Compound	Space group	Functional	Remark	Result
Hg2Cd2ZnSe5 (mercury cadmium zinc selenide)	I-4m2	derived from HSE06, and from the study of doping limits (r2SCAN+rVV10, against HSE06's band edges)	-	energy difference between the n-type and p-type doping limits 1.31 eV
Zn2P2S6	C2/m	r2SCAN+rVV10	no self-trapped carrier was found	E_ST (hole) 0.00 eV
dolomite-type SrSn(BO3)2	R-3	an optimally tuned hybrid with spin-orbit coupling	-	computed bandgap 7.39 eV
Ca4CdSe5 (calcium cadmium selenide)	R3m	r2SCAN+rVV10	-	density ρ 3.31 g/cm^3; energy above the convex hull of competing phases 297 meV/atom; cohesive energy per atom 4.09 eV per atom